Crystal	Case	Theory	Remark	Result
bare ruthenium(0001)	reaction C8H18O3P* → C8H17* + HO3P* at a full inhibitor layer of octylphosphonic acid (bound by OctPO3H2 → PC8H18O3* + ½ H2; 5.7 per nm²), lateral cell area: 1.57 nm²	transition-state theory on optB88-vdW//r²SCAN+rVV10	r2SCAN+rVV10 missed its lab check on layers' densities and losses; with estimated vibrations	lg(k_forward/s⁻¹) at 250 °C -15.0
model SiOCH: methylated a-SiO2, 2.8 Si-CH3 nm⁻², 1.4 OH nm⁻²	reaction O-H* + Co(iPr-amd)2 → O-Co(iPr-amd)* + HiPr-amd (Co(iPr-amd)2 = bis(N,N'-diisopropylacetamidinato)cobalt) at a full inhibitor layer of (dimethylamino)trimethylsilane (bound by SiMe3(NMe2) + H* → SiC3H9* + C2H7N; 0.7 per nm²), lateral cell area: 1.45 nm²	ωB97M-V//r²SCAN+rVV10	not checked against measurements; from a constrained structure, not a true saddle; one patch of a glass that a learned potential made; the slab may have a lower form	TS energy relative to separated reactants -0.59 eV; activation energy from the adsorbed state 0.40 eV; ETS(inhibited) − ETS(uninhibited), each at its best site 0.42 eV